Calculated properties

1. ordered WS1.5Te0.5 (C2/m), two-dimensional (2D) nanosheet, 1 layer: HSE06+D3(BJ) conduction-band effective mass 0.39 m₀
2. InAlSe3, two-dimensional (2D) nanosheet: BLYP (remark: doubtful) ionisation energy 6.0 eV
3. galena (PbS) (Fm-3m), Mn substituting for Pb, 1 in 16: HSE06 calculated largest spacing between adjacent energy levels near the Fermi level 0.867 eV, calculated energy gap between occupied and unoccupied states 0.867 eV, cell spin magnetic moment 5 μ_B, largest on-site spin moment 4.536 μ_B [observed: undoped PbS (Fm-3m): band gap = 0.41 eV (direct)]
4. In2Al5As4Sb3 (Cm), neutral arsenic antisite on the aluminum site (site 4 of 5), 42-atom cell: HSE06 calculated largest spacing between adjacent energy levels near the Fermi level 0.408 eV, calculated energy gap between occupied and unoccupied states 0.408 eV, cell spin magnetic moment 0.000 μ_B, largest on-site spin moment 0.001 μ_B
5. Ga6As5N (P31m): PET-MAD-S 1.6 (machine-learned potential) compression modulus 76 GPa
6. ordered InP0.5As0.5 (010) (Pmn21), 17.0 Å film: rev-vdW-DF2 (remark: doubtful: it includes the strain energy of another functional's geometry) surface formation energy 0.6 J/m2
7. MgCu6Al (P-6m2), neutral aluminum antisite on the copper site (site 1 of 2), 24-atom cell: r2SCAN (remark: doubtful) average DOS within approximately ±0.4 eV of the Fermi level 0.310 states/eV per atom
8. ordered CdS0.5Te0.5 (I-42d): Stillinger-Weber (force field) C44 29.95 GPa, ν_VRH 0.270, longitudinal sound speed in the polycrystalline material 3.942 km s⁻¹, speed of sound (shear waves, polycrystal) 2.213 km s⁻¹, elastic Debye temperature θ_D 238.5 K
9. YGa4Al (Pmma), nickel at the aluminum position, 1 in 4: HSE06 average DOS within approximately ±0.4 eV of the Fermi level 0.329 states/eV per atom
10. Mg3Cd3S5Te (Cm), neutral magnesium antisite on the cadmium site (site 3 of 3), 36-atom cell: r2SCAN average displacement of first-nearest-neighbor atoms away from the defect site -0.075 Å, maximum change in position of a host atom 0.083 Å
11. RuCl2Br (Cc), neutral vacancy on the ruthenium sublattice, 32-atom cell: rVV10 average DOS within approximately ±0.4 eV of the Fermi level 0.806 states/eV per atom
12. Mg3PdAl3SnGe (P-6): r2SCAN volume 19 Å³/atom
13. LiCu4Zn4 (I4/mmm): PBEsol average DOS within approximately ±0.4 eV of the Fermi level 0.268 states/eV per atom
14. CoNiCu3Al5 (110) (P4mm), 4.1 Å film: HSEsol (remark: doubtful: it includes the strain energy of another functional's geometry) surface formation energy 1.5 J/m2
15. Ga4Al4As7Sb (Cm), neutral vacancy on the gallium sublattice (site 2 of 4), 32-atom cell, from the pure elements: LDA (remark: doubtful: it includes the strain energy of another functional's geometry) E_form 2.8 eV
16. BiSb5Te9 (P3m1), neutral vacancy on the tellurium sublattice (site 9 of 9), 45-atom cell, from the pure elements: HSE06+D3(BJ) (remark: doubtful: it includes the strain energy of another functional's geometry) E_form 2.1 eV
17. Hf2VSnS8 (P2/m), neutral S vacancy (next to 1 Hf and 2 V), 36-atom cell, from the pure elements: optPBE-vdW (remark: doubtful: it includes the strain energy of another functional's geometry) E_form 1.5 eV
18. TbPd2Sn, (110)-cut slab, about 10 Å thick: PBEsol calculated bandgap energy 0.0 eV
19. NaGaAs (001) (C2/m), 14.2 Å film: HISS calculated bandgap energy 1.1 eV
20. Ni5AlSe2, sheet: LDA average DOS within approximately ±0.4 eV of the Fermi level 0.526 states/eV per atom
21. AlB2-type CrB2 (10-11) (P6/mmm), 9.6 Å film: HSE06 (remark: doubtful: the run may have ended in a false, metastable or unconverged electronic or spin state) average DOS within approximately ±0.2 eV of the Fermi level 0.192 states/eV per atom, near-E_F spin polarization -0.87 %, largest on-site spin moment 2.296 μ_B
22. ScZr4N4 (001) (I4/m), 6.8 Å film: r2SCAN+SOC electron work function 2.4 eV
23. CoI3 (C2/m): HSE06 calculated largest spacing between adjacent energy levels near the Fermi level 1.597 eV, calculated energy gap between occupied and unoccupied states 1.597 eV
24. Lu3Ru2Ni (P4/mmm): PBEsol average DOS within approximately ±0.4 eV of the Fermi level 0.583 states/eV per atom, shear modulus (VRH average) 58.67 GPa, Hill Young's modulus E_H 152.6 GPa, C11 229.7 GPa, C12 79.44 GPa, C13 77.96 GPa
25. SmTl (110) (Pm-3m), 13.7 Å film: SevenNet-l3i5 (machine-learned potential) surface formation energy 0.5 J/m2
26. TaW2MoP4 (P3m1), sulfur at the phosphorus position (next to 3 Mo and 3 W), 1 in 16: HSE06 average DOS within approximately ±0.4 eV of the Fermi level 0.335 states/eV per atom
27. ordered ZnS0.4Te0.6 (100) (I-4m2), 4.1 Å film: HSE12s ionisation energy 5.7 eV
28. Ba2Sr2PbGeS8 (Pm): r2SCAN ΔE_f -1.6 eV/atom
29. IrNi2 (I4/mmm): PBEsol+DMFT largest long-lived d-shell local moment in the paramagnetic state 0.185 μ_B, maximum instantaneous local moment of a d shell 1.060 μ_B, effective mass enhancement 1.477
30. Co2CuSn4 (0001) (R-3m), 8.7 Å film: HSE03 (remark: doubtful: it includes the strain energy of another functional's geometry) surface formation energy 0.9 J/m2
31. SrGaAlSe4 (P4/nbm), (100) surface, 7.7 Å film: PBEsol conduction band minimum below the vacuum level 3.8 eV
32. RbMoPO5Cl (100) (P4/nmm), 9.7 Å film: MACE-MPA-0 (machine-learned potential) surface formation energy 0.4 J/m2